formula & symmetry & case & method & mean outward NN displacement Δr around the defect [Å] & max. displacement of host atoms [Å] \\
\hline
NiFe & P$\bar{6}$m2, #187 & neutral vacancy on the iron sublattice, 36-atom simulation cell & DFT (PBEsol) & -0.027 & 0.035 \\